Computed values

Crystal	System	Theory	Remark	Polar shift of the metal sublattice along the armchair (AC) direction at s = 0.19 Å [angstrom]	Polar shift of the metal sublattice along the armchair (AC) direction at s = 0.42 Å [angstrom]	Polar shift of the metal sublattice along the armchair (AC) direction at s = 0.64 Å [angstrom]	Polar shift of the metal sublattice along the armchair (AC) direction at s = 0.94 Å [angstrom]	Polar shift of the metal sublattice along the armchair (AC) direction at s = 1.18 Å [angstrom]
an SnS-type monolayer of GeSe	at +1% biaxial strain, uniform polarization reversal at fixed lattice, s is the path length over all atoms	r²SCAN+rVV10	not checked against measurements	0.52	0.37	0.22	0.04	0.00